HSE06 ΔSCF on r²SCAN+rVV10 geometries run on TMS-functionalized α-cristobalite SiO₂(101) with 2.4 O-TMS and 2.4 OH per nm², Cl atom (bonded to Mo; one of 3 alike) of intact adsorbed MoCl5, θ = 0.61 nm⁻² (remark: not checked against measurements; one of several forms of this termination; less sure, as electrons probably drifted into a level that the hole pulls down) finished: chemical shift ΔE_b of the chlorine 2p3/2 binding energy relative to chlorine bonded to hydrogen in HCl vapour = -3.03 eV
r²SCAN on HSE06 geometries run on 4H-SiC (P6₃mc, No. 186), defect pair of a C-on-Si antisite and a Mg-for-Si substitution, 4H polytype, charge 0, spin 1, on the hexagonal site of Si and the quasi-cubic site of Si, about C1 symmetry, nucleus: Si with 4 C at 1.86 to 1.89 Å, 1.86 Å from the atom with the most spin (remark: the ground state is unsure; the isotropic part lacks core polarization) finished: isotropic part of the ²⁹Si hyperfine tensor = 16.5 MHz, anisotropic ²⁹Si hyperfine constant b (A∥ = a + 2b) = 0.34 MHz
HSE06 ΔSCF on r²SCAN+rVV10 geometries run on hydroxyl-terminated wurtzite ZnO(0001) with bridging OH at a surface density of 5.6 nm⁻², Cl atom (in Cl2Ga; bonded to Ga, and to Zn of the surface) of the adsorbed product of the step O-H* + GaCl3 → O-GaCl2* + HCl, θ = 0.92 nm⁻² (remark: its lab check passed, but had no case like this; the slab has an unscreened polarization field; the slab's own field lowers the top's lines by roughly 0.2 eV against the substrate's; the product may have lower forms) finished: E_B(Cl 2p3/2) (adsorbate-free surface E_vac = 0, calibrated to one experimental line) = 202.55 eV
r²SCAN with half a core hole run on In-Ga-Zn oxide (amorphous, 1:2:1 metal atomic ratio), O atom (neighbours Ga at 1.83 Å (which has 4 O), Ga at 1.86 Å (4 O), Zn at 2.02 Å (4 O)), melt-quench model no. 6, without defects, 1 eV smearing, energy calibration from the experimental ZnO peak position (remark: such values missed their lab check; a learned potential made the glass) finished: O K-edge onset energy (σ = 0.25 Mb) = 532.63 eV, absorption-weighted mean photon energy ⟨E⟩ at the O K edge from 528 to 548 eV = 539.22 eV, photon energy of the 1st of 3 absorption maxima at the oxygen K edge = 534.8 eV, O K-edge NEXAFS peak energy (2nd peak out of 3) = 537.6 eV, position of the 3rd of 3 oxygen K-edge X-ray absorption peaks = 543.8 eV
LC-ωPBE-D3(BJ)/SMD//B3LYP-D4 with no outer waters run on aqueous conversion of [Ag(C2H4NO2)2]⁻ (distorted T-shaped, singlet, ligand bound by 2 amine N and 1 carboxyl O) to [Ag(C2H4NO2)2]⁻ (seesaw, singlet, ligand bound by 2 amine N and 2 carboxyl O), ligand, in any protonation state: glycinate (remark: not checked against measurements) finished: ΔG° at 25 °C = 1.8 kJ mol⁻¹
r²SCAN+rVV10 run on P-doped amorphous SiO2 (PSG) with eight Si atoms for every P atom (simulation cell Si₃₂P₄O₇₄), reaction Si-O + CH3OH → Si-OCH3 + H-O of one molecule with one Si-O bond, post-reaction structure for a 1.61 Å scissile bond chosen as representative, where the attacked silicon had 4 O ligands and the leaving oxygen bound 2 Si at 132° to the bond (remark: the glass is a bond-switching model) finished: Bader charge on the attacked Si atom = 3.26 e, Bader charge q(O) of the leaving atom = -1.50 e, Bader effective charge of the O atom originating from the molecule = -1.39 e, Bader charge of the transferred hydrogen = 0.68 e
r²SCAN+rVV10 run on a 3-atom Fe cluster on bare GaN(10-10), unreacted with the surface (remark: this method missed its lab check) finished: energy of the non-flat (heaped or upright) geometry referenced to the flat-lying geometry = 1.04 eV
r²SCAN+rVV10 on rev-vdW-DF2 geometries run on adsorbate-free TiN(100), ordered monolayer of the alcohol C18H38O (R-OH → RO* + ½ H2, R = octadecyl) (remark: not checked against measurements; a small difference, which magnifies errors) finished: differential reaction energy per molecule from 3.20 to 3.74 molecules/nm² (negative = favorable) = -3.4 eV, differential reaction energy per molecule from 3.74 to 4.48 molecules/nm² (negative = favorable) = -2.9 eV
RPBE on r²SCAN geometries run on V on Ta's site in amorphous Ta50C25N25, mean over sites (remark: not checked against measurements; a learned potential made the glass; sites were chosen for an easy hop of the host's atom) finished: binding energy of the solute–V_Ta pair at neighbouring sites (positive = bound) = -0.23 eV, hopping barrier to a neighbouring vacant Ta site = 0.85 eV, activation energy offset from tantalum self-diffusion by vacancy hopping (migration energy difference minus vacancy binding energy) = -0.17 eV
transition-state theory with Eckart tunneling on ωB97M-V//ωB97X-D3(BJ) run on gas-phase protolysis SiH(N(CH3)2)3 + PH3 → CH3N(CH3)SiH(PH2)N(CH3)CH3 + HN(CH3)2 (remark: this method missed its lab check on rates) finished: log10(k_∞/cm³ molecule⁻¹ s⁻¹) at 100 °C = -34.3, log10(k_∞/cm³ molecule⁻¹ s⁻¹) at 200 °C = -30.0, log10(k_∞/cm³ molecule⁻¹ s⁻¹) at 300 °C = -27.1, log10(k_∞/cm³ molecule⁻¹ s⁻¹) at 400 °C = -25.0
PBEsol ΔSCF on r²SCAN+rVV10 geometries run on clean (111) surface of palladium, C atom (in C6H14NSi; bonded to 3 H and C; one of 4 alike) of reacted SiH3(NiPr2) (split into C6H14NSi (on Pd) and 3 × H (on Pd)), θ = 0.95 nm⁻² (remark: not checked against measurements; other products may be lower; the hole is probably overscreened in this small cell) finished: E_B(C 1s) + Φ(adsorbate-free surface) − E_B(C 1s, C bonded to 3 H and C in SiH₃(NiPr₂) gas) = -0.48 eV
LC-ωPBE-D3(BJ)/SMD//B3LYP-D4 run on aqueous Si-O scission with HF₂⁻ as the etching species (SiF₃-OSiF₃ cluster for SiO₂), 1 M etchant, 3 more waters treated explicitly, associative channel (remark: this method missed its lab check; no saddle was found, so a constrained structure stands in for it) finished: G_rel of the 1st TS (forming Si–F bond, 25 °C, zero at separated reactants) = 29.6 kJ mol⁻¹
PBEsol ΔSCF on r²SCAN+rVV10 geometries run on bare TiSi₂ (001) substrate (C54 phase), surface Ti atom (bonded to 8 Si, and to Cl of the adsorbate; level with the adsorbate-free surface's top heavy atom; one of 3 alike) beside reacted SiMeCl3 (split into CH3Cl2Si (on Si and Ti) and Cl (on Ti)), θ = 0.64 nm⁻² (remark: its lab check passed, but had no case like this; the thin slab distorts; the surface is metastable, as it has a lower form; other products may be lower) finished: binding energy offset of the titanium 2p3/2 photoemission peak from the substrate's own peak = 0.54 eV
r²SCAN+rVV10 on rescaled rev-vdW-DF2 geometries run on Sn_Si defect 2.1 Å beneath the Sc-terminated (010) surface of ScSi, cell axes ordered c < a < b (remark: the same calculation in rev-vdW-DF2 missed its lab check on pure metals; reference state: run without spin, though it may be magnetic) finished: ΔE_seg (this site minus the equivalent site at 5.4 Å depth) = -0.08 eV
RPBE on PBEsol geometries run on W (Im-3m), Sc on W's site at the 1/2⟨111⟩ 71° mixed dislocation, Burgers vector 1/2⟨111⟩, line along ⟨111⟩, glide plane (110), one defect per 8.2 Å of line (remark: the same calculation in r2SCAN missed its lab check) finished: binding energy to the dislocation (positive = attractive) = 0.76 eV
HSE06 run on tetragonal SrTiO₃, Os-for-Ti substitution, M_tot = 1 μ_B at q = +3, M_tot = 2 μ_B at q = +2 (remark: the carrier changes its orbital on the way; depends on the cell's size; may include a distortion of the host itself; such barriers missed their lab check, and real ones can be far lower) finished: Marcus activation energy for electron capture by the defect in charge state +3 = 0.63 eV, Marcus-theory energy barrier to hole capture, initial charge +2 = 0.01 eV
LAK with a full core hole on r²SCAN geometries run on a-GaZnO (Ga:Zn = 1:2), O atom (neighbours Zn at 1.86 Å (which has 4 O), Zn at 1.88 Å (4 O), Zn at 1.91 Å (4 O)), melt-quench model no. 6, without defects, 1 eV smearing, energy calibration from the experimental ZnO peak position (remark: such values missed their lab check; a learned potential made the glass) finished: O K-edge onset energy (σ = 0.25 Mb) = 531.51 eV, absorption-weighted mean photon energy ⟨E⟩ at the O K edge from 528 to 548 eV = 538.54 eV, O K-edge XAS peak position (only peak) = 535.5 eV
HSE06 on r²SCAN geometries run on In-Ga-Zn oxide (amorphous, 10:1:1 metal atomic ratio), O atom (bonded to 3 In and 1 Zn; 3.61 Å from the defect) at interstitial H (charge +1; as a hydroxyl; nearest metals In at 2.6 Å, In at 2.6 Å, Zn at 2.7 Å, In at 2.8 Å and In at 3.3 Å) (remark: such values missed their lab check; a learned potential made the glass) finished: ¹⁷O quadrupolar coupling constant C_Q = 4.21 MHz
RPBE on r²SCAN+rVV10 geometries run on ferroelectric Pca2_1 Hf₀.₅Zr₀.₅O₂(111) film sandwiched between Ru(0001) electrodes under short-circuit conditions, 6 cation planes thick, ordered alloy, hcp Ru strained to fit the film, abrupt single-domain model, polarization counted from cubic fluorite, with Mo in place of all the outermost cations and 1 O added for each outermost cation at its top interface (remark: not checked against measurements) finished: energy difference between the two polarisation directions (upward minus downward) = -0.22 J m⁻²
RPBE-D3//r²SCAN+rVV10 run on InMe3 adsorbed on bare α-Al2O3(1-102), molecularly adsorbed at 0.82 per nm² (remark: not checked against measurements) finished: ΔE_ads (negative means binding) = -1.40 eV
r²SCAN+rVV10 run on isolated Sn adatom on clean β-Mo₂N(001) (remark: this method missed its lab check on metal adatoms; the slab's magnetism may be an artefact) finished: E_ads (vs. isolated atom, negative = bound) = -4.502 eV
r²SCAN run on non-centrosymmetric orthorhombic Pca21 HfO₂ with Se on 3.12% of the anion positions, Hf₃₂O₆₂Se₂ periodic cell, no epitaxial constraint, relaxed lattice finished: mean static k value at fixed strain = 24.0, static dielectric constant along the long a axis at fixed strain = 21.0, b-axis static k value at fixed strain = 24.7, low-frequency dielectric constant along [001], the polar axis, at constant strain = 26.3
PBEsol ΔSCF on r²SCAN+rVV10 geometries run on dimerized Ge(100) (2×1) with a monolayer of H, one on each dimer atom, Si atom (in C4H12NSi; bonded to 2 H and N, and to Ge of the surface) of the adsorbed product of the step Ge-H* + SiH2(NEt2)2 → Ge-SiH2(NEt2)* + HNEt2, θ = 0.78 nm⁻² (remark: not checked against measurements; the product may have lower forms) finished: Si 2p3/2 chemical shift relative to Si bonded to 2 H and 2 N in gaseous bis(diethylamino)silane = -1.15 eV
ωB97X-D3(BJ) run on gaseous Y(NH2)(NEtMe)2⁺, doublet, rearranged, cation of: amidobis(ethylmethylamido)yttrium finished: Y partial atomic charge (Hirshfeld) = 0.78 e, Y Hirshfeld spin population = 0.02